| Formula | System | Theory | Remark | Shortest Ti–Si bond length between adsorbate and surface [angstrom] | Shortest C–Si bond length between adsorbate and surface [angstrom] | r_max(Ti–C), adsorbate-internal bonds [angstrom] | Maximum C-C bond length within the adsorbate [angstrom] |
|---|---|---|---|---|---|---|---|
| Ti(cyclo[CCHCHCHCHCH])(C6H6) adsorbed on Si-terminated C54-TiSi2(111) precovered with 15.4 Si per nm² | 1.82 nm² cell | rev-vdW-DF2 | the surface itself rearranges; the layer rearranges into a lower form than its reference; the layer is metastable | 2.71 | 1.90 | 2.43 | 1.44 |